Calculated properties

Crystal	Space group	Case	Theory	Remark	Result
amorphous HfO2 with 6.7 OH per nm²	-	reaction O-H* + MoO2Cl2 → O-MoO2Cl* + HCl (first ligand exchange), 1.19 nm² cell	HSE06-D3(BJ)//r2SCAN+rVV10	not checked against measurements; one patch of a glass that a learned potential made; other bonds change too	E_rxn (separated products vs. separated reactants) -0.74 eV; reaction energy from separated reactants to adsorbed products, before desorption -1.35 eV; desorption energy E_des (gaseous product) 0.61 eV
B2 AlNi	Pm-3m	Ni-site Fe (Fe_Ni)	RPBE	not checked against measurements	one third of the trace of the isotropic elastic dipole tensor, Tr(P)/3 (positive if the defect expands the lattice) -0.1 eV
near-interface oxygen vacancy in a-HfO2/a-In2O3	-	0.7 Å into the amorphous HfO2 from interface 2, total charge 0, reaction: the O vacancy + H2 → 2 H on its cations	r2SCAN + transition-state theory with a kT/h prefactor	one path at one site in one model; the H2 is bound to the site; more than one step, with one saddle converged; not checked against measurements	log10 of the ZPE-corrected reverse rate constant in s⁻¹ at 125 °C 1.7; log10 of the ZPE-corrected reverse rate constant in s⁻¹ at 400 °C 6.5
the gas-phase dissociative ionization e⁻ + nBuOH → CH3CH2CH2CH2O⁺ (rearranged) + H + 2 e⁻	-	parent molecule: 1-butanol	CCSD(T)//ωB97X-D3(BJ)	-	thermochemical threshold at 0 K 10.50 eV
reaction of HF with Si(OH)3–OSiH3 (model compound for SiO2) that cleaves the Si–O linkage in aqueous solution	-	no further explicit waters, etchant at 1 mol/L, associative path	ωB97M-V/C-PCM//B3LYP-D4	this method missed its lab check; the change with temperature is unreliable	log10(k_Eyring/s⁻¹) per bond at 80 °C with 1 mol/L etchant -3.2
amorphous SiO2 with 4.1 OH per nm²	-	MoCl5 adsorbed on a full inhibitor layer of 1,3-dimethylimidazol-2-ylidene (bound by IMe + H* → C5H9N2*; 0.7 per nm²), 1.45 nm² cell, gas at 10 Pa	transition-state theory on optB88-vdW//r2SCAN+rVV10	not checked against measurements; one patch of a glass that a learned potential made; the slab has a lower form; with estimated vibrations	log10 of the equilibrium fractional coverage by the intact molecule at 400 °C, ignoring reactions 0.0
single Mn atom on freestanding monolayer 1H-WSe2 with a V_W defect	-	-	r2SCAN+rVV10	this method missed its lab check	−ΔE_ads at the most stable site, relative to the free atom 7.52 eV; relative energy of the permeation transition state (reference: isolated atom) -7.37 eV; E_f at the lowest-energy site (μ_Mn = bulk Mn) -4.07 eV; E_TS for penetration vs. bulk Mn -3.91 eV; energy at the most stable site relative to an adatom on the pristine sheet -7.01 eV; energy at the through-sheet saddle point with respect to an adatom on the defect-free sheet -6.86 eV
third intermediate in the aqueous cleavage of the Si-O bond of SiF3-OSi(NH2)3 (a cluster model of silicon oxynitride) by HF with H3O⁺	-	3 further explicit waters, etchant at 1 mol/L, its parts already together, associative path; at this point: adduct	B3LYP-D4/C-PCM	-	Si–O distance to the leaving group 1.812 angstrom
amorphous In-Zn oxide (In:Zn = 1:3)	-	O atom (bonded to 3 In and 1 Zn; 3.58 Å from the defect) at an O vacancy holding two H (charge 0; as two H on metals; the missing O was bonded to 1 In and 3 Zn; nearest metals Zn at 2.1 Å, Zn at 2.1 Å, Zn at 2.3 Å, In at 2.3 Å and Zn at 3.2 Å)	DFT (r2SCAN)	not checked against measurements; a learned potential made the glass; with the core hole its sign may differ	initial-state O 1s core-level binding energy shift relative to the O average in the defect-free film 0.23 eV; initial-state O 1s core-level shift (CLS) from the same atom's binding energy in the pristine structure -0.07 eV
amorphous InGaZnO4 of low density (5.53 g/cm³)	-	O atom (bonded to 2 In and 2 Zn; 3.34 Å from the defect) at an O vacancy holding one H (charge +1; as H on metal; the missing O was bonded to 3 Ga and 1 Zn; nearest metals Ga at 2.1 Å, Zn at 2.2 Å, Ga at 2.4 Å, Ga at 2.5 Å and Ga at 3.1 Å)	DFT (r2SCAN)	not checked against measurements; a learned potential made the glass; the structure isn't a minimum in HSE06; without the cell's charged background, about 0.2 eV higher per unit of positive charge; with the core hole its sign may differ	initial-state O 1s core-level binding energy shift relative to the O average in the defect-free film 0.61 eV; initial-state O 1s core-level shift (CLS) from the same atom's binding energy in the pristine structure 0.39 eV
gas-phase electron-impact dissociative ionization e + CF2BrCF2Br → CF2BrCF2⁺ + Br + 2e	-	parent molecule: 1,2-dibromotetrafluoroethane	PBE0-D3(BJ)//ωB97X-D3(BJ)	-	thermochemical threshold at 0 K 11.51 eV
reaction of HCl with GeCl2(OH)–OGeH3 (model compound for GeO2) that cleaves the Ge–O linkage in aqueous solution	-	3 more waters included explicitly, 1 mol dm⁻³ etchant with its components already associated, proceeds associatively	ωB97M-V/SMD//B3LYP-D4	this method missed its lab check	electronic energy ΔE of the prereaction complex referenced to the free reactants -45.6 kJ/mol; ΔE_elec of TS1 (Ge-Cl formation) vs. separated reactants -37.2 kJ/mol; E_el(INT1, adduct) − E_el(separated reactants) -38.3 kJ/mol; electronic energy of the second transition state (hydrogen transfer) with respect to the isolated reactants -22.3 kJ/mol; INT2 (adduct) electronic energy relative to infinitely separated reactants -31.7 kJ/mol; ΔE_el of the Ge–O bond-breaking transition state TS3 vs. separated reactants -18.6 kJ/mol
ZrSi2-type HfSi2	-	-	DFT (r2SCAN)	not checked against measurements	resistivity–mean free path product for transport along a, constant-λ approximation 20.2 ×10⁻¹⁶ Ω m²; ρλ along the b axis at constant λ 40.4 ×10⁻¹⁶ Ω m²; ρ₀λ product along c (constant mean free path approximation) 16.5 ×10⁻¹⁶ Ω m²; directionally averaged resistivity–mean free path product, constant-λ approximation 22.3 ×10⁻¹⁶ Ω m²
a-SiC:H with 42 at.% H (modeled as Si40C44H60)	-	reaction Si-C + H2 → Si-H + H-C of one molecule with one Si-C bond, at one 1.97 Å bond picked for a low transition state, with the attacked Si bonded to 3 C and 1 Si, and the leaving C to 2 H and 2 Si at angles of 103°, 110° and 130° to the bond	PBE0-D3(BJ) on r2SCAN+rVV10 geometries	not checked against measurements; the glass is a bond-switching model	relative energy ΔE of the reactant complex (free gas + empty glass = 0) 0.59 eV
α-Al2O3	-	O-site S (S_O), charge state 0, defect concentration 1×10²⁰ cm⁻³, orientational average	r2SCAN + T-matrix and Boltzmann transport	this method missed its lab check	reduction in lattice thermal conductivity at 300 K 15 %; additional thermal resistivity at 300 K 4.5 m K/kW
wurtzite AlN with Mg on 16.7% of the cation sites and Si on 16.7% of the cation sites	-	stress-free, one quasi-random Al32Mg8Si8N48 cell	DFT (r2SCAN)	the same calculation in HSE06 missed its lab check	computed bandgap energy (counting any defect levels) 3.50 eV